Calculations on a neutral H interstitial in SrMnTeO6 (space group P312) (27-atom cell) with DFT (LDA) yield a net spin moment of the cell of 8 μB and a largest spin moment on one atom of 2.450 μB.
With DFT (r2SCAN), we obtain for W₂Mo₉ (space group C2/m) a lattice constant a of 9.975 Å, a lattice constant b of 3.163 Å, a lattice constant c of 11.38 Å, a density of 11.81 g/cm³, a mean distance to the nearest neighbour of 2.733 Å and a β of the conventional cell of 105.2 °.